DFT results

LaSc₃O₆ [Imm2] by SevenNet-0+D3(BJ) (machine-learned potential) → lowest optical phonon frequency at Γ (imaginary shown as negative) -31.54 1/cm
CsGeBiBr₆ [P312] by hybrid DFT (HSE06) → atomic volume 42.8 Å^3/atom